First-principles data

We ran r2SCAN+rVV10 on a surface Zr atom (bonded to 6 O, and to N of the adsorbate; 1.3 Å below the adsorbate-free surface's top heavy atom) beside intact adsorbed SiMe2(NMe2)2 on OH-terminated m-ZrO2(-111) (4.5 bridging OH nm⁻²) (at a coverage of 0.75/nm²) (remark: a bond of the surface opens) and found that its shortest bond length Zr-O is 2.04 Å, its longest bond length Zr-O is 2.24 Å and its bond length Zr-N (to the adsorbate) is 2.57 Å.